First-principles data

Q: What does PBE+D3(BJ) give for a sheet of MoSeTe (two layers, turned 180°, Se over Mo)?
A: The length of lattice vector a is 3.389 Å, the average nearest-neighbor distance ⟨d_NN⟩ is 2.599 Å, the vertical distance between the top and bottom atoms is 10.11 Å and the vertical separation of the two layer centers is 6.613 Å.